{"formula": "Y3In5", "sg": "Cmcm", "case": "(111) surface", "xc": "r2SCAN", "remark": "on (111), next to In and Y", "N2 dissociated-state energy with the fragments next to each other (r2SCAN meta-GGA) [eV]": -1.63}